Simulation summary

MgGeO$_3$ [R32, rhombohedral], (0001) biaxial strain, ε = +2.4%
functional: DFT (PBEsol)
m$_e$*: 0.28 m_e

ordered Ga$_{0.8}$Al$_{0.2}$P [R3m, rhombohedral], +6.75% shear, axes [11$\bar{2}$0] and [1$\bar{1}$00]
functional: hybrid DFT (HSE06)
computed minimum direct energy gap: 2.372 eV

In2Ga2PSbAs2 [C2]
functional: DFT (PBE)
mean atomic volume: 27 Å³ per atom

CrPb [P6$_3$/mmc, hexagonal]
functional: DFT (PBE)
remark: not the ground state
ρ: 9.148 g/cm3
⟨d$_{NN}$⟩: 2.890 Å
cell length a: 4.332 Å
length of lattice vector c: 5.790 Å
mean distance d$_{avg}$ of the 6 nearest atoms from the Pb site: 2.890 Å

SnGeSi14 [P-42m]
functional: DFT (PBEsol)
mean atomic volume: 21 Å³ per atom

Ru$_3$CoNi$_8$ [Pmmm, orthorhombic]
functional: PET-OMat-S (machine-learned potential)
remark: without LO-TO splitting
highest phonon wavenumber at q = 0 (without LO–TO splitting): 245 cm^-1

cubic double perovskite Sr$_2$ZnMoO$_6$, under an applied pressure of 5 GPa
functional: HSE06@PBE
computed minimum direct energy gap: 4.154 eV

Pb5S4Se [C2/m]
functional: DFT (LDA)
remark: doubtful: the gap is so narrow that the bands may be crossed or inverted
computed band gap: 0.0 eV

ordered Hf$_{0.5}$Zr$_{0.5}$SSe [C2, monoclinic]
functional: HSEsol
computed band gap: 2.3 eV

ordered Sn$_{0.5}$Ge$_{0.5}$Te [R3m, rhombohedral]
functional: PET-OMAD-S (machine-learned potential)
mean atomic volume: 28 Å³ per atom

CuPt-ordered GaAlAs2 [R3m], +3% uniaxial strain along [1-100]
functional: DFT (PBE)
average transverse strain: -0.665 %

CoNi$_4$Si$_{10}$ [R$\bar{3}$m, rhombohedral], uniaxially strained by +1% along [0001]
functional: MACE-MPA-0 (machine-learned potential)
mean atomic volume: 13 Å³ per atom